Computed values

crystal & method & E_form [eV/atom] \\
\hline
gillespite-type SrCrSi4O10 & HSE06 & -2.89 \\